Simulation summary

tetragonal ordered LaIn0.2Ga0.8 (space group P4/mmm, No. 123); r²SCAN; volume 27.6 Å³/atom
tetragonal VCr3Ir12 (space group P4/mmm, No. 123); r²SCAN; volume 13.8 Å³/atom
orthorhombic BaNi2Cu3 (space group Cmcm, No. 63); r²SCAN; volume 16.5 Å³/atom
monoclinic K3RhF6 (space group C2/m, No. 12); r²SCAN; volume 16.7 Å³/atom